First-principles data

NaLa2FeO6 (R-3), manganese incorporated on the iron sublattice (Mn_Fe), 1 in 4
functional: r2SCAN
remark: doubtful
substitution energy E_sub: -0.74 eV

InGa3P2As2 (Amm2), tin incorporated on the arsenic sublattice (Sn_As), 1 in 8
functional: LDA
remark: doubtful: it includes the strain energy of another functional's geometry
substitution energy E_sub: 1.54 eV

Sr2Zn4GaSn3 (P-4m2), In substituting for Sn (4-fold site), 1 in 12
functional: r2SCAN+D3(BJ)-ATM
remark: doubtful: it includes the strain energy of another functional's geometry
substitution energy E_sub: 0.05 eV

α-Pt2Si, cobalt incorporated on the platinum sublattice (Co_Pt), 1 in 16
functional: r2SCAN
remark: doubtful: the cell's symmetry or starting geometry may have kept it from a lower structure
substitution energy E_sub: 0.91 eV

LaIrSiP (P4/nmm), copper incorporated on the iridium sublattice (Cu_Ir), 1 in 8
functional: PBEsol
substitution energy E_sub: 1.81 eV

Ag2In2GeO6 (C2/m), fluorine incorporated on the oxygen sublattice (F_O) (4-fold site), 1 in 18
functional: WC
remark: doubtful: it includes the strain energy of another functional's geometry
substitution energy E_sub: -0.75 eV

Ca5Ag2Cd (Fmmm), mercury incorporated on the silver sublattice (Hg_Ag), 1 in 8
functional: HSE06
substitution energy E_sub: -0.56 eV

MnBi2GeS6 (R3), magnesium incorporated on the bismuth sublattice (Mg_Bi) (site 1 of 2), 1 in 6
functional: SevenNet-l3i5 (machine-learned potential)
remark: not the ground state
substitution energy E_sub: -1.61 eV

Chevrel-phase Mo3S4, fluorine incorporated on the sulfur sublattice (F_S) (4-fold site), 1 in 16
functional: PBEsol
substitution energy E_sub: -0.62 eV

Ti2Ag (I4/mmm), bismuth incorporated on the silver sublattice (Bi_Ag), 1 in 9
functional: PBEsol
substitution energy E_sub: 0.10 eV

V11Ru (C2/m), titanium incorporated on the vanadium sublattice (Ti_V) (site 1 of 5), 1 in 22
functional: r2SCAN
substitution energy E_sub: 0.38 eV

SrNi2Si2N (I4/mmm), lanthanum incorporated on the strontium sublattice (La_Sr), 1 in 5
functional: r2SCAN+SOC
remark: doubtful: it includes the strain energy of another functional's geometry
substitution energy E_sub: -0.86 eV

L12 Pt3Sn (Pm-3m), Lu substituting for Sn, 1 in 8
functional: TM
remark: doubtful: it includes the strain energy of another functional's geometry
substitution energy E_sub: -2.07 eV

ScO (P6_3/mmc), nitrogen incorporated on the oxygen sublattice (N_O), 1 in 18
functional: r2SCAN
substitution energy E_sub: 1.87 eV

Sn3Ge3Si2 (Pmm2), manganese incorporated on the silicon sublattice (Mn_Si) (next to 2 Ge and 2 Sn), 1 in 8
functional: HSE06
remark: doubtful: it includes the strain energy of another functional's geometry
substitution energy E_sub: 1.09 eV

In2Ga2AlAs5 (I-4m2), lead incorporated on the indium sublattice (Pb_In), 1 in 6
functional: HSE06
remark: doubtful: it includes the strain energy of another functional's geometry
substitution energy E_sub: 1.73 eV

Zr2Pt2SSe7 (P3m1), Sb substituting for Se (site 3 of 7), 1 in 21
functional: rVV10
substitution energy E_sub: 2.23 eV

YFeSi (P4/nmm), lanthanum incorporated on the yttrium sublattice (La_Y), 1 in 8
functional: r2SCAN
substitution energy E_sub: 0.36 eV

CaBiS2Br (C2/m), oxygen incorporated on the sulfur sublattice (O_S) (4-fold site), 1 in 12
functional: r2SCAN
substitution energy E_sub: -1.06 eV

γ-Ti3O5, bismuth incorporated on the titanium sublattice (Bi_Ti) (site 1 of 2), 1 in 12
functional: PET-OMAD-S (machine-learned potential)
substitution energy E_sub: 5.40 eV

Ti5ZnAl2 (C2/m), lead incorporated on the aluminum sublattice (Pb_Al), 1 in 8
functional: r2SCAN
substitution energy E_sub: 1.23 eV

GaAl4BP6 (P1), lead incorporated on the aluminum sublattice (Pb_Al) (site 2 of 4), 1 in 8
functional: r2SCAN
substitution energy E_sub: 2.62 eV

Bi3Sb3S2Te7 (P1), arsenic incorporated on the tellurium sublattice (As_Te) (site 1 of 7), 1 in 14
functional: mBEEF
remark: doubtful: it includes the strain energy of another functional's geometry
substitution energy E_sub: 1.02 eV

Hf3Te2 (I4/mmm), scandium incorporated on the hafnium sublattice (Sc_Hf) (10-fold site), 1 in 15
functional: rVV10
substitution energy E_sub: 0.14 eV